1. wurtzite AlN [P63mc, hexagonal], Li-Ti pair (Li_{Al}–Ti_{Al}), charge -2, spin 1/2, about Cs symmetry, nucleus: Al with 4 N at 1.85 to 1.90 Å, 3.21 Å from the atom with the most spin, mean of 2 alike: HSE06 quadrupole coupling eQVzz/h of ²⁷Al -2.97 MHz, field-gradient asymmetry η 0.68, net spin on the atom (in its Voronoi cell) 0.004 electrons, net s spin on the atom (in its PAW sphere) 0.001 electrons, net p spin on the atom (in its PAW sphere) 0.001 electrons, net d spin on the atom (in its PAW sphere) 0.001 electrons